| Compound | Symmetry | System | Functional | Remark | Result |
|---|---|---|---|---|---|
| Pd6FeMn | #225 | - | DFT (LDA) | doubtful: it includes the strain energy of another functional's geometry | formation energy -0.1 eV/atom |
| TiSrN2 | #129 | at 15 GPa | DFT-PBEsol | - | change in volume -9.030 % |